Simulation summary

We ran Stillinger-Weber (force field) on ordered Cd<sub>0.25</sub>Zn<sub>0.75</sub>S (R3m) (at 3 GPa) and found that its V/N is 20.2 Å3/atom.
We ran OFR2 on TiNbAl (P6<sub>3</sub>/mmc) (under +1.2% shear between [11-20] and [1-100]) and found that its electronic density of states near the Fermi level (within about 0.2 eV) is 0.446 states/eV per atom, its elastic strain energy is 0.630 meV per atom and its σ<sub>shear</sub> is 0.998 GPa.
When Ag<sub>3</sub>Cu<sub>5</sub> (Cmmm) is calculated with HSE06, the V/N is 14.2 Å3/atom.
We ran r2SCAN on Ga<sub>2</sub>Al<sub>2</sub>As<sub>3</sub>Sb (Cmm2) (+2% strain applied along the [010] axis) and found that its elastic strain energy is 3.162 meV per atom and its σ (uniaxial, tension positive) is 2.059 GPa.
When SnB<sub>2</sub>Se<sub>4</sub> (I422) is calculated with HSE06, the calculated energy gap is 2.37 eV.
We ran r2SCAN on ScCu<sub>3</sub>Ga<sub>2</sub>O<sub>6</sub> (P-3m1) (remark: without LO-TO splitting) and found that its top zone-centre optical mode is 760 cm^-1.
We ran PBEsol on YAgSe<sub>2</sub> (C2/m) (under biaxial strain of +0.5% in the (010) plane) and found that its V/N is 25.0 Å3/atom.
When Cu<sub>2</sub>ZrBi<sub>2</sub> (P-3m1) is calculated with LDA, the B<sub>0</sub> is 50 GPa.
When Zr<sub>3</sub>NbN<sub>2</sub> (Amm2) is calculated with HSE06, the electronic density of states near the Fermi level (within about 0.2 eV) is 0.328 states/eV per atom.
We ran HSE06 on CsPbInCl<sub>6</sub> (P312) (-0.8% strain applied along the [11-20] axis) and found that its V/N is 37.7 Å3/atom.
When chalcopyrite ZnSnAs2 (I-42d) (-0.8% uniaxial strain along [001]) is calculated with r2SCAN, the calculated energy gap is 0.31 eV. Experiment gives unstrained ZnSnAs2 (I-42d) a band gap of 0.73 eV.
When Ag<sub>3</sub>TaSe<sub>4</sub> (P-43m) is calculated with PET-OMat-S (machine-learned potential), the formation enthalpy is -0.45 eV atom⁻¹.